DFT (r2SCAN) run on Sr2P4O12·6H2O (space group P-1) finished: ΔEf = -1.89 eV/atom [measured: Sr(H2PO4)2(H2O) (phase not stated): formation enthalpy = -819.4 kcal/mol (298 K)]
DFT (r2SCAN) run on tetragonal Ti3FeRu2 (space group P4/mmm, #123) finished: shear modulus of elasticity = 108 GPa, elastic modulus = 275 GPa, Poisson ratio (ν) = 0.27, crystallographic density Dx = 7.94 g/cm3, B = 201 GPa, universal anisotropy = 0.46
DFT (r2SCAN) run on tetragonal EuZnSbF (space group P4/nmm, #129) finished: calculated min. direct gap = 0.09 eV, calculated Eg^SOC = 0.00 eV
DFT (r2SCAN) run on rhombohedral Sc4Pt2ZnGa (space group R-3m, #166) finished: mean Bader basin volume V_Bader of Sc = 10.9 Å3, mean Bader basin volume V_Bader of Pt = 29.7 Å3, mean Bader basin volume V_Bader of Zn = 19.7 Å3, mean Bader basin volume V_Bader of Ga = 22.0 Å3
DFT (r2SCAN) run on hexagonal CaNi4C (space group P6/mmm, #191) finished: Fermi-level density of states = 0.60 per eV per atom
DFT (r2SCAN) run on monoclinic V5Ru6Sb (space group C2/m, #12) finished: electronic density of states N(EF) with SO coupling = 0.44 per eV per atom
DFT (r2SCAN) run on Y2Zn2Ga3 (space group Cmcm) finished: Fermi-level density of states = 0.27 per eV per atom
DFT (r2SCAN) run on SrIrSi (space group P213) finished: optical dielectric constant (real part, 633 nm) = 7.0, ε″(633 nm) = 21
DFT (r2SCAN) run on hexagonal CaMg2Zn3 (space group P6_3/mmc, #194) finished: unscreened free-carrier plasma energy ħω_p = 5.27 eV, lowest principal unscreened plasma frequency = 5.05 eV, lowest plasmon excitation energy = 11.32 eV, LSPR quality factor −ε′/ε″ (λ = 633 nm) = 1.1, fraction of incident sunlight absorbed by an opaque specimen = 23 %, light transmittance τv of a 10 nm layer = 19 %
DFT (r2SCAN) run on orthorhombic Ce3Pt3In2Sn (space group Amm2, #38) finished: PDOS(EF) of cerium 5d orbitals per eV per atom of Ce = 0.54, PDOS(EF) of cerium 4f orbitals per eV per atom of Ce = 2.47, PDOS(EF) of platinum 5d orbitals per eV per atom of Pt = 0.13, PDOS(EF) of indium 5s orbitals per eV per atom of In = 0.024, PDOS(EF) of indium 5p orbitals per eV per atom of In = 0.51, PDOS(EF) of tin 5s orbitals per eV per atom of Sn = 0.015
DFT (r2SCAN) run on tetragonal La2Pt4AuAl3 (space group P-4m2, #115) finished: unscreened free-carrier plasma energy ħω_p = 3.81 eV, lowest principal unscreened plasma frequency = 3.11 eV, lowest plasmon excitation energy = 13.08 eV, LSPR quality factor −ε′/ε″ (λ = 633 nm) = 0.38, fraction of incident sunlight absorbed by an opaque specimen = 39 %, light transmittance τv of a 10 nm layer = 36 %
DFT (r2SCAN) run on tetragonal La2IrPd3Sb4 (space group P-4m2, #115) finished: interband imaginary permittivity ε″ at 0.5 eV = 61, interband imaginary permittivity ε″ at 0.75 eV = 48, interband imaginary permittivity ε″ at 1 eV = 28, interband imaginary permittivity ε″ at 1.25 eV = 20, interband imaginary permittivity ε″ at 1.5 eV = 15, interband imaginary permittivity ε″ at 2 eV = 16